Simulation summary

Task: estimate the r2SCAN+rVV10 result for monoclinic Cs2Sm2ZrS6 (C2/m).
Answer: electron DOS effective mass 0.86 m₀, effective density of states in the conduction band at room temperature 2e+19 cm⁻³, E_CB2 − E_CB1 0.37 eV, hole effective mass m_h* 0.94 m₀, density of states effective mass of holes 2.1 m₀ and N_v at room temperature 7.8e+19 cm⁻³

Q: What does r2SCAN+rVV10 give for trigonal Cs3CaPb2Cl9 (P-3m1)?
A: The electron DOS effective mass is 0.71 m₀, the effective density of states in the conduction band at room temperature is 1.5e+19 cm⁻³, the E_CB2 − E_CB1 is 0.08 eV, the hole effective mass m_h* is 0.81 m₀, the density of states effective mass of holes is 0.75 m₀ and the N_v at room temperature is 1.6e+19 cm⁻³.

Task: estimate the r2SCAN result for Rb2(H3PO4)(SeO4) (Pc).
Answer: electron DOS effective mass 0.68 m₀, effective density of states in the conduction band at room temperature 1.4e+19 cm⁻³, E_CB2 − E_CB1 0.95 eV, hole effective mass m_h* 11 m₀, density of states effective mass of holes 9.5 m₀ and N_v at room temperature 7.3e+20 cm⁻³

Task: estimate the r2SCAN+rVV10 result for triclinic C8H16CuN4O2 (P-1).
Answer: electron DOS effective mass 17 m₀, effective density of states in the conduction band at room temperature 1.8e+21 cm⁻³, splitting between the lowest CB and the next like-spin CB 2.98 eV, hole effective mass m_h* 39 m₀, density of states effective mass of holes 14 m₀ and N_v at room temperature 1.3e+21 cm⁻³

Q: What does r2SCAN give for monoclinic CdTaO3F (P21/m)?
A: The electron DOS effective mass is 0.70 m₀, the effective density of states in the conduction band at room temperature is 1.5e+19 cm⁻³, the E_CB2 − E_CB1 is 0.61 eV, the hole effective mass m_h* is 7.0 m₀, the density of states effective mass of holes is 14 m₀ and the N_v at room temperature is 1.3e+21 cm⁻³.

Task: estimate the r2SCAN result for monoclinic Na2HfGeSe4 (P2/m).
Answer: electron DOS effective mass 1.7 m₀, effective density of states in the conduction band at room temperature 5.4e+19 cm⁻³, E_CB2 − E_CB1 1.32 eV, hole effective mass m_h* 0.59 m₀, density of states effective mass of holes 1.1 m₀ and N_v at room temperature 2.8e+19 cm⁻³

Task: estimate the r2SCAN+U result for triclinic Sr2ZnNi2(PO4)4 (P1).
Answer: electron DOS effective mass 4.2 m₀, effective density of states in the conduction band at room temperature 2.2e+20 cm⁻³, splitting between the lowest CB and the next like-spin CB 0.09 eV, energy separation to the opposite-spin conduction band minimum 2.27 eV, hole effective mass m_h* 12 m₀ and density of states effective mass of holes 5.6 m₀

Q: What does r2SCAN+rVV10 give for C13H15NO3 (Cc)?
A: The electron DOS effective mass is 15 m₀, the effective density of states in the conduction band at room temperature is 1.5e+21 cm⁻³, the E_CB2 − E_CB1 is 0.00 eV, the hole effective mass m_h* is 34 m₀, the density of states effective mass of holes is 14 m₀ and the N_v at room temperature is 1.3e+21 cm⁻³.